Calculated properties

1. As4HgIn4S [R3m]: r2SCAN+D3(BJ)-ATM (remark: doubtful: the gap is so narrow that the bands may be crossed or inverted) calculated bandgap 0.02 eV
2. elemental sulfur [Cmme], P = 2 GPa: SCAN calculated bandgap 1.12 eV; vs observed: S (Fddd) at ambient pressure: band gap 2.6 eV (300 K)